{"compound": "Nb₁₂RuAl₃", "space_group": "Pmmm", "method": "r²SCAN", "optical reflectivity R at 450 nm [%]": 59, "optical reflectivity R at 550 nm [%]": 64, "optical reflectivity R at 633 nm [%]": 65, "optical reflectivity R at 650 nm [%]": 66}
{"compound": "Y₃Mg", "space_group": "P4/mmm", "method": "r²SCAN", "optical reflectivity R at 450 nm [%]": 52, "optical reflectivity R at 550 nm [%]": 52, "optical reflectivity R at 633 nm [%]": 52, "optical reflectivity R at 650 nm [%]": 51}
{"compound": "PdAsSe", "space_group": "P213", "method": "r²SCAN", "optical reflectivity R at 450 nm [%]": 46, "optical reflectivity R at 550 nm [%]": 44, "optical reflectivity R at 633 nm [%]": 46, "optical reflectivity R at 650 nm [%]": 47}
{"compound": "Y₃GaS₂", "space_group": "Immm", "method": "r²SCAN", "optical reflectivity R at 450 nm [%]": 35, "optical reflectivity R at 550 nm [%]": 40, "optical reflectivity R at 633 nm [%]": 43, "optical reflectivity R at 650 nm [%]": 43}